Computed values

Ba2VN3 (Cmce) | HSE06 | calculated E_g^dir: 2.40 eV | calculated band gap with SOC: 2.40 eV
DyCuOSe (P4/nmm) | HSE06 (remark: 4f levels left out) | calculated E_g^dir: 2.48 eV | calculated band gap with SOC: 2.41 eV
CdAl12O19 (P63/mmc) | HSE06 | calculated E_g^dir: 3.80 eV
Mg2ZnTe3 (Cc) | HSE06 | calculated E_g^dir: 2.93 eV | calculated band gap with SOC: 2.64 eV
Ca4Nb2O9 (P21/c) | HSE06 | calculated E_g^dir: 5.07 eV | calculated band gap with SOC: 5.03 eV | density: 4.25 g/cm³ | signed distance to the hull of all other phases (positive above): -37 meV/atom
Nd3BiO6 (R-3) | HSE06 (remark: 4f levels left out) | calculated E_g^dir: 3.86 eV
TiVO4 (C2221) | r2SCAN+U | calculated E_g^dir: 0.14 eV
Nb2SiTe4 (P-1) | HSE06 | calculated E_g^dir: 0.63 eV
Cd2Ge2AsP3 (C2) | HSE06 | calculated E_g^dir: 1.42 eV
CsHgScTe3 (Cmcm) | HSE06 | calculated E_g^dir: 1.50 eV | calculated band gap with SOC: 1.24 eV
SrCaPrSbO6 (P-1) | HSE06 (remark: 4f levels left out) | calculated E_g^dir: 5.63 eV
Cu2InBS4 (I-4) | B3LYP | calculated E_g^dir: 2.59 eV | calculated band gap with SOC: 2.51 eV | density: 4.26 g/cm³ | signed distance to the hull of all other phases (positive above): 53 meV/atom